triclinic CaNb2S6 (P1, #1) by DFT-r2SCAN -> largest local moment 0.44 μ_B, Js 0.00 T, absolute value of the spin polarization at EF 0.00 %, energy gain of the FM state over the most stable alternative spin configuration -16 meV per magnetic atom
triclinic In2N5NbZn2 (P1, #1) by DFT-r2SCAN -> heat of formation -0.39 eV atom⁻¹
monoclinic BSc3Sn4 (P2/c, #13) by DFT-r2SCAN -> heat of formation -0.55 eV atom⁻¹
cubic Ru27Si26Ta (Pm-3m, #221) by DFT-r2SCAN -> rigidity modulus 126 GPa, E 329 GPa